Calculated properties

| Formula | Symmetry | System | Functional | Total spin moment per cell [μB] | Maximum local spin moment [μB] |
|---|---|---|---|---|---|
| MgZnIn4O8 | R3m | Cd incorporated on the In sublattice (Cd_In) (4-fold site), Cd doping level: 25% | SCAN+rVV10 | 1 | 0.155 |